Simulation summary

We ran HISS on an As dangling bond (back-bonds to one As, one Ga and one In) near Al2O3 on In0.5Ga0.5As(001) with an As-terminated surface (1.4 Å into the In0.5Ga0.5As from interface 2, the lower As-terminated (001) face of In0.5Ga0.5As against Al2O3, total charge 0, reaction: As-H + H′2 → As-H′ + HH′) (remark: one path at one site in one model; an end point may not be fully relaxed; the path dips below its start; not checked against measurements) and found that its ΔE = E_final − E_initial is 0.00 eV. When a silicon dangling bond back-bonded to three oxygen atoms near the interface of SiO2 with Si0.75Ge0.25(110) coherently strained to Si (4.3 Å into the amorphous SiO2 from interface 2, total charge 0, reaction: Si-H + NH3 → Si-NH2 + H2) is calculated with RPBE (remark: one path at one site in one model; an end point may not be fully relaxed; may include a change elsewhere in the stack; the path dips below its start; the path dips below its end; the reactants have a lower arrangement; not checked against measurements), the ΔE = E_final − E_initial is -0.54 eV. We ran HISS on a Si dangling bond with back-bonds to two Si and one Ge near the interface between SiO2 and Si0.5Ge0.5(001) pseudomorphic to Si (0.8 Å into the Si0.5Ge0.5 from interface 2, total charge 0, reaction: Si• + HCl → Si-Cl + H) (remark: one path at one site in one model; the released atom ends up bonded, not free; not checked against measurements) and found that its ΔE = E_final − E_initial is -0.96 eV. When Ge DB with Ge_2O backbonding near the GeO2/Ge(001) interface (0.9 Å into the Ge from interface 1, total charge 0, reaction: among the atoms of Ge-Cl + H2O, a step that breaks Ge-Cl and O-H and forms Ge-O, Ge-Cl, Ge-O and O-H) is calculated with r²SCAN+rVV10 (remark: one path at one site in one model; may include a change elsewhere in the stack; not checked against measurements), the ΔE = E_final − E_initial is -0.19 eV. We ran HISS on a Si dangling bond (backed by two Si and one O) near the interface of HfO2 on Si(001) (0.6 Å into the Si from interface 2, the lower (001) face of Si against HfO2, total charge 0, reaction: among the atoms of Si-F + H2O, a step that breaks Si-F, Hf-O, O-Hf, Hf-O and O-H and forms Si-O, O-Hf, O-H, Hf-F and Hf-O) (remark: one path at one site in one model; an end point may not be fully relaxed; the path dips below its end; the products have a lower arrangement; not checked against measurements) and found that its ΔE = E_final − E_initial is 1.35 eV. We ran HSE on a Ge dangling bond (backed by three Ge) near the interface of HfO2 on Ge(001) (0.7 Å into the Ge from interface 2, the lower (001) face of Ge against HfO2, total charge 0, reaction: Ge-H + H′2 → Ge-H′ + HH′) (remark: one path at one site in one model; an end point may not be fully relaxed; the path dips below its start; not checked against measurements) and found that its ΔE = E_final − E_initial is 0.00 eV. We ran r²SCAN+rVV10 on a regular Si-Si bond near the interface of SiO2 on Si(001) (model 3) (1.6 Å into the Si from interface 1, total charge 0, reaction: Si-Si + H2S → Si-SH + H-Si) (remark: one path at one site in one model; an end point may not be fully relaxed; the products have a lower arrangement; not checked against measurements) and found that its ΔE = E_final − E_initial is 1.06 eV. We ran r²SCAN on a regular Si-O bond near the interface of SiO2 on the polar faces of GaN (1.3 Å into the amorphous SiO2 from interface 1, the Ga face, (0001), of GaN against SiO2, total charge 0, reaction: among the atoms of Si-O + HCl, a step that breaks O-H and forms O-H) (remark: one path at one site in one model; not checked against measurements) and found that its ΔE = E_final − E_initial is -0.20 eV. When a regular Si-O bond near the interface of Si4O5N2 on Si(001) (1.4 Å into the amorphous Si4O5N2 from interface 1, total charge 0, reaction: among the atoms of Si-O + HF, a step that breaks F-H and forms Si-F and O-H) is calculated with RPBE (remark: one path at one site in one model; not checked against measurements), the ΔE = E_final − E_initial is 1.03 eV. We ran r²SCAN+rVV10 on a regular Al-O bond near the interface of amorphous Al2O3 on monolayer WSe2 (1.8 Å into the amorphous Al2O3 from interface 1, total charge 0, reaction: among the atoms of Al-O + HF, a step that breaks Al-O and O-H and forms Al-F and O-H) (remark: one path at one site in one model; may include a change elsewhere in the stack; not checked against measurements) and found that its ΔE = E_final − E_initial is 0.57 eV. When a Si dangling bond (backed by two C and one O) near the interface of SiO2 on 3C-SiC(001) (0.8 Å into the 3C-SiC from interface 1, total charge +1, reaction: Si-H + H in a bond of the channel → bare Si + H2) is calculated with r²SCAN (remark: one path at one site in one model; the bonds that change differ from those named; the same calculation in HSE06 missed its lab check), the ΔE = E_final − E_initial is 0.05 eV. When near-interface V_O, SiO2 on the polar faces of Al0.25Ga0.75N (1.1 Å into the amorphous SiO2 from interface 2, the N face, (000-1), of Al0.25Ga0.75N against SiO2, total charge 0, reaction: Si-Si + H2O → Si-OH + H-Si) is calculated with HISS (remark: one path at one site in one model; the bonds that change differ from those named; an end point may not be fully relaxed; the path dips below its end; the reactants have a lower arrangement; not checked against measurements), the ΔE = E_final − E_initial is 0.14 eV.